- Zr₄AsSe₂S₃ [C2/m, #12]: optB86b-vdW (remark: doubtful: it includes the strain energy of another functional's geometry) mixing enthalpy with respect to C2/m Zr₄AsSe₅ and C2/m Zr₄AsS₅ -13.93 meV atom⁻¹
- Zr4AsSe3S2 [C2/m]: DFT-HSE06 (remark: doubtful: it includes the strain energy of another functional's geometry) mixing enthalpy with respect to C2/m Zr₄AsSe₅ and C2/m Zr₄AsS₅ -3.372 meV atom⁻¹
- Zr₄AsSeS₄ [Cm, #8]: DFT-HSE06 (remark: doubtful: it includes the strain energy of another functional's geometry) mixing enthalpy with respect to C2/m Zr₄AsSe₅ and C2/m Zr₄AsS₅ -3.386 meV atom⁻¹